Hf2ZrNbO8 (space group Pmm2), +0.75% biaxial strain in the (001) plane by DFT (PBE) => d_max from Nb to its first coordination shell 2.054 Å, relative change in the (001) interplanar spacing -0.329 %
TaNbAsP (space group Imm2), -0.75% biaxial strain in the (001) plane by DFT (r2SCAN) => d_max from Nb to its first coordination shell 2.615 Å, relative change in the (001) interplanar spacing 0.729 %
VNbO4 (space group Pc), +1.6% biaxial strain in the (001) plane by DFT (PBEsol) => d_max from Nb to its first coordination shell 2.100 Å, relative change in the (001) interplanar spacing -1.341 %
NbMoSe4 (space group Cm), -0.75% uniaxial strain along [100] by r2SCAN+D3(BJ) => d_max from Nb to its first coordination shell 2.589 Å, ⟨ε⊥⟩ 0.054 %
NbW3S4Se4 (space group Pm), +0.75% uniaxial strain along [010] by r2SCAN+D3(BJ) => d_max from Nb to its first coordination shell 2.585 Å, ⟨ε⊥⟩ -0.138 %
Ta2NbWO8 (space group C2/m), -1.2% biaxial strain in the (001) plane by DFT (PBE) => d_max from Nb to its first coordination shell 2.098 Å, relative change in the (001) interplanar spacing 1.419 %
NbW (space group Cmmm), at 6 GPa by DFT (PBE) => d_max from Nb to its first coordination shell 2.789 Å, relative change in volume ΔV/V0 -2.400 %
TaNb2C3 (space group Immm) by DFT (PBE) => d_max from Nb to its first coordination shell 2.251 Å